gas-phase dissociative ionization e⁻ + Ga(NHMe) → Ga + NHMe⁺ (rearranged) + 2 e⁻ by CCSD(T)//ωB97X-D3(BJ) (remark: not checked against measurements) => thermodynamic threshold (T = 0 K) 9.35 eV
dissociative electron capture by gaseous ClCO to give CCl⁻ and atomic oxygen by B2GP-PLYP-D3(BJ)//ωB97X-D3(BJ) (remark: not checked against measurements) => thermodynamic threshold (T = 0 K) 6.04 eV